Calculated properties

zinc-blende InP in F-43m, N on P's site next to O on P's site, charge 0, spin 1/2, about Cs symmetry, nucleus: In with 4 P at 2.56 Å, 4.25 Å from the atom with the most spin, mean of 2 alike
functional: DD-PBE0 on HSE06 geometries
remark: the isotropic part lacks core polarization
isotropic part of the ¹¹⁵In hyperfine interaction: 106 MHz
¹¹⁵In dipolar hyperfine coupling T (A∥ = A$_{iso}$ + 2T): 5.35 MHz

bixbyite indium oxide in Ia$\bar{3}$, Mg–Ti complex (Mg$_\text{In}$–Ti$_\text{In}$), charge +1, spin 1/2, on the In site with 6 O at a mean 2.18 Å and the In site with 6 O at a mean 2.19 Å, about C1 symmetry, nucleus: In with 6 O at 2.15 to 2.32 Å, 3.65 Å from the atom with the most spin
functional: DD-PBE0 on HSE06 geometries
remark: a lower, rearranged state exists; the isotropic part lacks core polarization
isotropic part of the ¹¹⁵In hyperfine interaction: -20.7 MHz
¹¹⁵In dipolar hyperfine coupling T (A∥ = A$_{iso}$ + 2T): -0.79 MHz

monoclinic hafnium oxide in P2$_{1}$/c, In–Li complex (In$_\text{Hf}$–Li$_\text{i}$), charge -1, spin 1/2, about C1 symmetry, nucleus: In with 7 O at 2.14 to 2.42 Å and 1 Li at 2.42 Å, part of the defect, 4.95 Å from the atom with the most spin
functional: HSE06
remark: this charge is never the stable one; the isotropic part lacks core polarization
isotropic part of the ¹¹⁵In hyperfine interaction: 12.5 MHz
¹¹⁵In dipolar hyperfine coupling T (A∥ = A$_{iso}$ + 2T): 0.09 MHz

IGZO in P2/m, W–vacancy complex (W$_\text{In}$–V$_\text{Zn}$), Ga and Zn ordered in rows, charge 0, spin 1/2, on the In site with 6 O at a mean 2.19 Å, about C1 symmetry, nucleus: In with 6 O at 2.15 to 2.22 Å, 3.32 Å from the atom with the most spin
functional: DD-PBE0 on HSE06 geometries
remark: sensitive to the k-mesh; rough, as it's sensitive to the k-mesh; the isotropic part lacks core polarization
isotropic part of the ¹¹⁵In hyperfine interaction: 192 MHz
¹¹⁵In dipolar hyperfine coupling T (A∥ = A$_{iso}$ + 2T): 2.74 MHz

beta-gallium oxide, Fe–In complex (Fe$_\text{Ga}$–In$_\text{Ga}$), charge 0, spin 5/2, on the Ga site with 6 O at a mean 2.00 Å and the Ga site with 6 O at a mean 2.00 Å, about C1 symmetry, nucleus: In with 6 O at 2.08 to 2.19 Å, part of the defect, 3.1 Å from the atom with the most spin
functional: HSE06
remark: the isotropic part lacks core polarization
isotropic part of the ¹¹⁵In hyperfine interaction: 6.18 MHz
¹¹⁵In dipolar hyperfine coupling T (A∥ = A$_{iso}$ + 2T): 0.60 MHz

rutile SnO2 in P42/mnm, In on Sn's site, charge +1, spin 1, about C2v symmetry, nucleus: In with 6 O at 2.06 to 2.31 Å, part of the defect, 2.3 Å from the atom with the most spin
functional: HSE06
remark: the isotropic part lacks core polarization
isotropic part of the ¹¹⁵In hyperfine interaction: -44.6 MHz
¹¹⁵In dipolar hyperfine coupling T (A∥ = A$_{iso}$ + 2T): -1.10 MHz

c-silicon, In–S complex (In$_\text{Si}$–S$_\text{Si}$), charge 0, spin 1/2, about C3v symmetry, nucleus: In with 3 Si at 2.52 Å and 1 S at 2.69 Å, part of the defect, 3.99 Å from the atom with the most spin
functional: DD-PBE0 on HSE06 geometries
remark: probably depends on the cell's size; the isotropic part lacks core polarization
isotropic part of the ¹¹⁵In hyperfine interaction: 14.7 MHz
¹¹⁵In dipolar hyperfine coupling T (A∥ = A$_{iso}$ + 2T): 5.80 MHz